{"compound": "the aqueous cleavage of the Si-O bond of Si(OH)3-OSi(OH)3 (a cluster model of SiO2) by HF2⁻", "system": "4 further explicit waters, etchant at 1 mol/L, associative path", "method": "r2SCAN-D4/SMD//B3LYP-D4", "remark": "this method missed its lab check", "Gibbs free energy barrier at 25 °C (largest rise from the reactants or any preceding minimum) [kJ/mol]": 43.9, "per-bond log10 TST rate (rate in s⁻¹) for 1 M etchant at T = 25 °C": 5.1}
{"compound": "the aqueous cleavage of the Si-Si bond of SiH2F-SiH3 (a cluster model of silicon) by HF2⁻", "system": "3 further explicit waters, etchant at 1 mol/L, an alternative to the lowest path found, associative path", "method": "r2SCAN-D4/SMD//B3LYP-D4", "remark": "this method missed its lab check; rough, as a constrained structure stands in for a saddle", "Gibbs free energy barrier at 25 °C (largest rise from the reactants or any preceding minimum) [kJ/mol]": 60.8}
{"compound": "aqueous oxidation of the Si-Si bond of Si(OSiH3)2(SiH3)-SiH3 (a cluster model of silicon under its native oxide) by HO2⁻", "system": "3 further explicit waters, etchant at 1 mol/L, multistep oxidation", "method": "r2SCAN-D4/SMD//B3LYP-D4", "remark": "this method missed its lab check; rough, as its top isn't a saddle", "Gibbs free energy barrier at 25 °C (largest rise from the reactants or any preceding minimum) [kJ/mol]": 22.5, "per-bond log10 TST rate (rate in s⁻¹) for 1 M etchant at T = 25 °C": 8.8}
{"compound": "aqueous-phase reaction of HF2⁻ with Ge(GeH3)2(OH)-GeH3 (Ge cluster model) that breaks the Ge-Ge bond", "system": "3 further explicit waters, etchant at 1 mol/L, direct path with no adduct", "method": "LC-ωPBE-D3(BJ)/SMD//B3LYP-D4", "remark": "this method missed its lab check; ωB97M-V's barriers for Ge and SiGe are far above those from measured etch rates", "Gibbs free energy barrier at 25 °C (largest rise from the reactants or any preceding minimum) [kJ/mol]": 147.3, "per-bond log10 TST rate (rate in s⁻¹) for 1 M etchant at T = 25 °C": -13.0}
{"compound": "aqueous-phase reaction of HCl with Si(SiH3)(OH)2-SiH3 (Si cluster model) that breaks the Si-Si bond", "system": "3 further explicit waters, etchant at 1 mol/L, its parts already together, direct path with no adduct", "method": "LC-ωPBE-D3(BJ)/SMD//B3LYP-D4", "remark": "this method missed its lab check", "Gibbs free energy barrier at 25 °C (largest rise from the reactants or any preceding minimum) [kJ/mol]": 119.4, "log10 of the pseudo-first-order Eyring rate constant per bond in s⁻¹ at 25 °C and 1 mol/L preassociated etchant": -8.1}
{"compound": "the aqueous oxidation of the Ga-Sb bond of GaCl2(H2O)-SbH2 (a cluster model of GaSb) by H2O2", "system": "3 further explicit waters, etchant at 1 mol/L, an alternative to the lowest path found, one-step oxidation", "method": "ωB97M-V/C-PCM//B3LYP-D4", "remark": "this method missed its lab check; probably too high, as this functional overestimates saddles with a long O-O bond; the metal has fewer neighbors than in many solids, so may react far more easily than its film; the metal may hold too few waters; ωB97M-V's barriers on metals are below measured ones", "Gibbs free energy barrier at 25 °C (largest rise from the reactants or any preceding minimum) [kJ/mol]": 108.7}
{"compound": "cleavage of the Ge–O bond by H2O2 (O–O bond retained) in water for the Ge(OH)2F-OGe(OH)3 cluster model of GeO2", "system": "3 further explicit waters, etchant at 1 mol/L, associative path", "method": "r2SCAN-D4/SMD//B3LYP-D4", "remark": "this method missed its lab check", "Gibbs free energy barrier at 25 °C (largest rise from the reactants or any preceding minimum) [kJ/mol]": 27.0, "per-bond log10 TST rate (rate in s⁻¹) for 1 M etchant at T = 25 °C": 8.1}
{"compound": "the aqueous cleavage of the Ge-Si bond of GeH2(OH)-SiH3 (a cluster model of SiGe) by water", "system": "3 further explicit waters, in pure water, direct path with no adduct", "method": "ωB97M-V/C-PCM//B3LYP-D4", "remark": "this method missed its lab check; ωB97M-V's barriers for Ge and SiGe are far above those from measured etch rates", "Gibbs free energy barrier at 25 °C (largest rise from the reactants or any preceding minimum) [kJ/mol]": 177.4, "log10 k (Eyring, per bond, k in s⁻¹, 25 °C, pure water)": -18.3}
{"compound": "the aqueous cleavage of the Si-H bond of Si(AsH2)(SiH3)(OH)-H (a cluster model of silicon with arsenic) by OH⁻", "system": "3 further explicit waters, etchant at 1 mol/L, associative path", "method": "ωB97M-V/SMD//B3LYP-D4", "remark": "this method missed its lab check", "Gibbs free energy barrier at 25 °C (largest rise from the reactants or any preceding minimum) [kJ/mol]": 57.2, "per-bond log10 TST rate (rate in s⁻¹) for 1 M etchant at T = 25 °C": 2.8, "base-10 logarithm of the second-order rate constant per bond in L/(mol·s) from the Eyring equation at 25 °C and infinite dilution": 5.0}
{"compound": "HF attack on a Si(CH3)2(NH2)-NHSiH3 cluster representing SiCN with Si–N bond rupture in aqueous medium", "system": "3 further explicit waters, etchant at 1 mol/L, an alternative to the lowest path found, associative path", "method": "ωB97M-V/SMD//B3LYP-D4", "remark": "this method missed its lab check; ωB97M-V's Si-N barriers are far below those from measured etch rates", "Gibbs free energy barrier at 25 °C (largest rise from the reactants or any preceding minimum) [kJ/mol]": 70.6}
{"compound": "Ga–O bond scission in aqueous Ga(OH)2(H2O)-OGa(OH)2(H2O), a molecular model of Ga2O3, by H2O with the aid of NH3", "system": "3 further explicit waters, etchant at 1 mol/L, hydrolysis", "method": "ωB97M-V/C-PCM//B3LYP-D4", "remark": "this method missed its lab check; the metal has fewer neighbors than in many solids, so may react far more easily than its film; the metal may hold too few waters; ωB97M-V's barriers on metals are below measured ones; forms with a further bridge, which can be much lower, were left out", "Gibbs free energy barrier at 25 °C (largest rise from the reactants or any preceding minimum) [kJ/mol]": 29.5, "per-bond log10 TST rate (rate in s⁻¹) for 1 M etchant at T = 25 °C": 7.6}
{"compound": "reaction of liquid water with Ge(SiH3)F2-H (a cluster model of SiGe) that breaks the Ge-H bond", "system": "3 further explicit waters, in pure water, associative path", "method": "ωB97M-V/SMD//B3LYP-D4", "remark": "this method missed its lab check; ωB97M-V's barriers for Ge and SiGe are far above those from measured etch rates", "Gibbs free energy barrier at 25 °C (largest rise from the reactants or any preceding minimum) [kJ/mol]": 118.9, "log10 k (Eyring, per bond, k in s⁻¹, 25 °C, pure water)": -8.0}
{"compound": "HBr attack on a Zr(OH)3-OZr(OH)3 cluster representing ZrO2 with Zr–O bond rupture in aqueous medium", "system": "3 further explicit waters, etchant at 1 mol/L, its parts already together, a path on which the metal first binds the new group", "method": "LC-ωPBE-D3(BJ)/SMD//B3LYP-D4", "remark": "this method missed its lab check; the metal has fewer neighbors than in many solids, so may react far more easily than its film; the metal may hold too few waters; ωB97M-V's barriers on metals are below measured ones; forms with a further bridge, which can be much lower, were left out", "Gibbs free energy barrier at 25 °C (largest rise from the reactants or any preceding minimum) [kJ/mol]": 52.0, "log10 of the pseudo-first-order Eyring rate constant per bond in s⁻¹ at 25 °C and 1 mol/L preassociated etchant": 3.7}
{"compound": "breaking of the Ge-Ge bond by HF in aqueous solution (SiGe modeled as the cluster Ge(GeH3)(SiH3)(OH)-GeH3)", "system": "3 further explicit waters, etchant at 1 mol/L, an alternative to the lowest path found, direct path with no adduct", "method": "PBE0-D3(BJ)/SMD//B3LYP-D4", "remark": "this method missed its lab check; rough, as a constrained structure stands in for a saddle; ωB97M-V's barriers for Ge and SiGe are far above those from measured etch rates", "Gibbs free energy barrier at 25 °C (largest rise from the reactants or any preceding minimum) [kJ/mol]": 142.1}
{"compound": "the aqueous cleavage of the Si-C bond of Si(OH)3-CH2SiH3 (a cluster model of SiC or SiCO) by water (helped by ethylenediamine)", "system": "3 further explicit waters, etchant at 1 mol/L, associative path", "method": "ωB97M-V/SMD//B3LYP-D4", "remark": "this method missed its lab check", "Gibbs free energy barrier at 25 °C (largest rise from the reactants or any preceding minimum) [kJ/mol]": 117.8, "per-bond log10 TST rate (rate in s⁻¹) for 1 M etchant at T = 25 °C": -7.8, "base-10 logarithm of the second-order rate constant per bond in L/(mol·s) from the Eyring equation at 25 °C and infinite dilution": -7.8}
{"compound": "the aqueous cleavage of the Si-C bond of SiF3-CH3 (a cluster model of a low-k organosilicate) by acid hydrolysis with H3O⁺", "system": "no further explicit waters, etchant at 1 mol/L, direct path with no adduct", "method": "PBE0-D3(BJ)/SMD//B3LYP-D4", "remark": "this method missed its lab check; with so few waters the separated reactants lie too high, so the etchant seems too reactive", "Gibbs free energy barrier at 25 °C (largest rise from the reactants or any preceding minimum) [kJ/mol]": 183.7, "per-bond log10 TST rate (rate in s⁻¹) for 1 M etchant at T = 25 °C": -19.4}
{"compound": "aqueous cleavage of the Hf-O bond of Hf(OH)3-OTi(OH)3 (a cluster model of doped or mixed HfO2) by acid hydrolysis with H3O⁺", "system": "3 further explicit waters, etchant at 1 mol/L, hydrolysis", "method": "LC-ωPBE-D3(BJ)/SMD//B3LYP-D4", "remark": "this method missed its lab check; the metal has fewer neighbors than in many solids, so may react far more easily than its film; the metal may hold too few waters; ωB97M-V's barriers on metals are below measured ones; forms with a further bridge, which can be much lower, were left out", "Gibbs free energy barrier at 25 °C (largest rise from the reactants or any preceding minimum) [kJ/mol]": 76.5, "per-bond log10 TST rate (rate in s⁻¹) for 1 M etchant at T = 25 °C": -0.6}
{"compound": "oxidation of the Si–Si bond in the silicon cluster model SiH2(OH)–SiH2F by aqueous peracetic acid", "system": "3 further explicit waters, etchant at 1 mol/L, an alternative to the lowest path found, multistep oxidation", "method": "ωB97M-V/C-PCM//B3LYP-D4", "remark": "this method missed its lab check", "Gibbs free energy barrier at 25 °C (largest rise from the reactants or any preceding minimum) [kJ/mol]": 81.0}
{"compound": "aqueous cleavage of the Si-Sb bond of SiH2(OH)-SbH2 (a cluster model of antimony-doped silicon) by OH⁻", "system": "3 further explicit waters, etchant at 1 mol/L, associative path", "method": "LC-ωPBE-D3(BJ)/SMD//B3LYP-D4", "remark": "this method missed its lab check", "Gibbs free energy barrier at 25 °C (largest rise from the reactants or any preceding minimum) [kJ/mol]": 54.1, "per-bond log10 TST rate (rate in s⁻¹) for 1 M etchant at T = 25 °C": 3.3}
{"compound": "aqueous cleavage of the Si-O bond of Si(CH3)(OH)2-OSiH3 (a cluster model of a low-k organosilicate) by HF with acetic acid", "system": "3 further explicit waters, etchant at 1 mol/L, its parts already together, associative path", "method": "PBE0-D3(BJ)/SMD//B3LYP-D4", "remark": "this method missed its lab check", "Gibbs free energy barrier at 25 °C (largest rise from the reactants or any preceding minimum) [kJ/mol]": 59.0, "log10 of the pseudo-first-order Eyring rate constant per bond in s⁻¹ at 25 °C and 1 mol/L preassociated etchant": 2.5}
{"compound": "aqueous cleavage of the Si-O bond of Si(OH)-O at a corner of the cube Si8O12, whose other corners bear H (a cluster model of SiO2) by HF2⁻", "system": "3 further explicit waters, etchant at 1 mol/L, associative path", "method": "ωB97M-V/C-PCM//B3LYP-D4", "remark": "this method missed its lab check", "Gibbs free energy barrier at 25 °C (largest rise from the reactants or any preceding minimum) [kJ/mol]": 54.7, "per-bond log10 TST rate (rate in s⁻¹) for 1 M etchant at T = 25 °C": 3.2}
{"compound": "wet-etch step in which aqueous OH⁻ breaks the Si-H bond of the silicon model cluster SiH(SiH3)2-H", "system": "1 further explicit water, etchant at 1 mol/L, associative path", "method": "ωB97M-V/C-PCM//B3LYP-D4", "remark": "this method missed its lab check; with so few waters the separated reactants lie too high, so the etchant seems too reactive", "Gibbs free energy barrier at 25 °C (largest rise from the reactants or any preceding minimum) [kJ/mol]": 38.5, "per-bond log10 TST rate (rate in s⁻¹) for 1 M etchant at T = 25 °C": 6.0}
{"compound": "aqueous cleavage of the Si-H bond of Si(OSiH3)3-H (a cluster model of silicon's native oxide) by F⁻", "system": "3 further explicit waters, etchant at 1 mol/L, associative path", "method": "LC-ωPBE-D3(BJ)/SMD//B3LYP-D4", "remark": "this method missed its lab check", "Gibbs free energy barrier at 25 °C (largest rise from the reactants or any preceding minimum) [kJ/mol]": 85.4, "per-bond log10 TST rate (rate in s⁻¹) for 1 M etchant at T = 25 °C": -2.2}
{"compound": "the aqueous oxidation of the Si-Si bond of SiF2-Si on an edge of a ten-atom cage cut from silicon and capped with H, as on a (100) face (a cluster model of silicon) by HO2⁻", "system": "3 further explicit waters, etchant at 1 mol/L, multistep oxidation", "method": "LC-ωPBE-D3(BJ)/SMD//B3LYP-D4", "remark": "this method missed its lab check; rough, as its top isn't a saddle", "Gibbs free energy barrier at 25 °C (largest rise from the reactants or any preceding minimum) [kJ/mol]": 42.7, "per-bond log10 TST rate (rate in s⁻¹) for 1 M etchant at T = 25 °C": 5.3}